Computed values

Within DD-RSH-CAM, the Ti(Y) defect in rhombohedral yttrium oxyfluoride in R-3m, rhombohedral (remark: this method missed its lab check on levels) is found to have an emission width at 300 K (hole capture at charge 0) of 0.91 eV. Ni on Si's site in 3C-SiC in F-43m was studied in HSE06 hybrid DFT (remark: this method missed its lab check on levels), where its emission width at 300 K (electron capture at charge 0) equals 0.37 eV. Within HSE06 hybrid DFT, Ru on W's site in 2H-WS2 in P63/mmc is found to have an emission width at 300 K (electron capture at charge +1) of 0.24 eV. The Cl(O) defect in rutile titanium dioxide was studied in HSE06 hybrid DFT (remark: this method missed its lab check on levels), where its emission width at 300 K (hole capture at charge 0) equals 0.67 eV. Within DD-RSH-CAM, Ca on Ga's site in ZnInGaO4 in R3m (remark: a lower state may be missing; this method missed its lab check on levels) is found to have an emission width at 300 K (electron capture at charge 0) of 0.68 eV. Within DD-RSH-CAM, the Ti(Mg) defect in magnesium oxide (remark: this method missed its lab check on levels) is found to have an emission width at 300 K (electron capture at charge +2) of 0.86 eV. Within DD-RSH-CAM, Zr on Li's site in ferroelectric LiNbO3 in R3c is found to have an emission width at 300 K (hole capture at charge +2) of 0.67 eV. Within HSE06 hybrid DFT, F on O's site in HfZrO4 in P21 (an ordered alloy, on the 2a site with 2 Zr + 1 Hf + 1 O neighbours at a mean 2.21 Å) (remark: a charge may not be stable; this method missed its lab check on levels) is found to have an emission width at 300 K (hole capture at charge 0) of 0.62 eV. The K(Mo) defect in 2H-molybdenum disulfide in P63/mmc, hexagonal was studied in HSE06 hybrid DFT (remark: not converged with the cell's size; a lower state may be missing), where its emission width at 300 K (electron capture at charge -1) equals 0.24 eV. Within HSE06 hybrid DFT, interstitial N in zinc-blende AlAs in F-43m (remark: a lower state may be missing; this method missed its lab check on levels) is found to have an emission width at 300 K (hole capture at charge -1) of 0.43 eV. Interstitial Ta in monoclinic ZrO2 in P21/c was studied in HSE06 hybrid DFT (remark: a lower state may be missing; an unsure finite-size correction; this method missed its lab check on levels), where its emission width at 300 K (electron capture at charge +5) equals 0.67 eV. Within HSE06 hybrid DFT, Ti on Al's site in zinc-blende AlP in F-43m (remark: this method missed its lab check on levels) is found to have an emission width at 300 K (electron capture at charge +1) of 0.28 eV. Within DD-RSH-CAM, the Sn(Se) defect in 2H-tungsten diselenide is found to have an emission width at 300 K (electron capture at charge 0) of 0.20 eV. Within DD-RSH-CAM, the Ca(Y) defect in cubic yttrium oxide in Ia-3, cubic (on the 8a site with 6 O neighbours at a mean 2.28 Å) (remark: a lower state may be missing; this method missed its lab check on levels) is found to have an emission width at 300 K (electron capture at charge 0) of 0.72 eV. Within DD-RSH-CAM, interstitial W in diamond cubic Si in Fd-3m (remark: a lower state may be missing; this method missed its lab check on levels) is found to have an emission width at 300 K (electron capture at charge +1) of 0.18 eV. The Ge(Al) defect in aluminum antimonide was studied in HSE06 hybrid DFT (remark: this method missed its lab check on levels), where its emission width at 300 K (hole capture at charge 0) equals 0.22 eV.